DFT results

1. hexagonal GaIrZn in P6̄2m, hexagonal: PBEsol (remark: without LO-TO splitting) highest Γ-point phonon frequency 249 cm-1
2. Pd2AgSn4 in R-3m: PBEsol (remark: without LO-TO splitting) highest Γ-point phonon frequency 190 cm-1